DFT results

We ran transition-state theory on HSE06-D3(BJ)//r2SCAN+rVV10 on tetrakis(dimethylamido)hafnium adsorbed on amorphous HfO2 bearing 6.7 fluorine atoms per square nanometer (1.19 nm² supercell) (remark: not checked against measurements; one patch of a glass that a learned potential made; the slab has a lower form) and found that its Arrhenius activation energy for molecular desorption (250 °C) is 2.75 eV, its log10(k_des/s⁻¹) for molecular desorption at 150 °C is -9.6, its log10(k_des/s⁻¹) for molecular desorption at 250 °C is -3.3, its log10(k_des/s⁻¹) for molecular desorption at 350 °C is 0.9 and its log10(k_des/s⁻¹) for molecular desorption at 450 °C is 4.0.
When bis(ethylcyclopentadienyl)ruthenium adsorbed on a full inhibitor layer of octylphosphonic acid (bound by OctPO3H2 + OH* → PC8H18O3* + H2O; 4.1 per nm²), less one molecule per cell, on amorphous SiO2 with 4.1 OH per nm² (1.45 nm² cell) is calculated with transition-state theory on r2SCAN+rVV10 (remark: not checked against measurements; one patch of a glass that a learned potential made; the reference layer relaxed to a lower form; the slab has a lower form; with estimated vibrations), the Arrhenius activation energy for molecular desorption (250 °C) is 0.62 eV, the log10 of the prefactor of molecular desorption in s⁻¹ at 250 °C is 18.2, the log10(k_des/s⁻¹) for molecular desorption at 150 °C is 10.8 and the log10(k_des/s⁻¹) for molecular desorption at 250 °C is 12.2.
We ran transition-state theory on r2SCAN+rVV10 on tetrakis(dimethylamido)hafnium adsorbed on a full inhibitor layer of (dimethylamino)dimethyl(octyl)silane (bound by SiMe2(nOct)(NMe2) → SiC11H26N* + CH3*; 1.3 per nm²), less one molecule per cell, on bare W(110) surface (1.48 nm² supercell) (remark: not checked against measurements; with estimated vibrations) and found that its Arrhenius activation energy for molecular desorption (250 °C) is 1.03 eV, its log10 of the prefactor of molecular desorption in s⁻¹ at 250 °C is 19.1, its log10(k_des/s⁻¹) for molecular desorption at 150 °C is 6.8, its log10(k_des/s⁻¹) for molecular desorption at 250 °C is 9.2 and its log10(k_des/s⁻¹) for molecular desorption at 350 °C is 10.7.